Simulation summary

crystal; space group; system; method; formation energy [eV]
Sr2Bi2O2Se3; C2/m; neutral Se vacancy, site 4i at 0.37 0 0.29, Se-rich; r2SCAN; 2.3
strontium iron oxide (Sr4Fe4O11); Cmmm, No. 65; V_Sr^{0}, Wyckoff position 2b (0.5, 0, 0), in the Sr-rich limit; r2SCAN+U; 8.7
erbium rhodium germanide (Er4Rh7Ge6); Im-3m, No. 229; V_Rh^{0}, under rhodium-rich conditions, 12d position at fractional coordinates 0.25, 0, 0.5; r2SCAN; 2.2
calcium nickel germanide (CaNiGe2); Cmcm, No. 63; V_Ge^{0}, Wyckoff position 4c at (0, 0.75, 0.25), Ge-rich limit; r2SCAN; 1.6
tarapacaite (CrK2O4); -; V_O^{0}, Wyckoff position 4c at (0.2, 0.25, 0.43), O-rich limit; r2SCAN; 3.9
barium niobium oxide (BaNb7O9); P4/mmm, No. 123; V_Nb^{0}, 1d site (0.5, 0.5, 0.5), under Nb-rich conditions; r2SCAN; 1.7
MgGeAs2; I-42d, No. 122; V_As^{0}, As-rich; r2SCAN; 2.4
MgCaGeO4; Pnma, No. 62; V_O^{0}, Wyckoff position 4c at (0.42, 0.25, 0.27), O-rich limit; r2SCAN; 4.1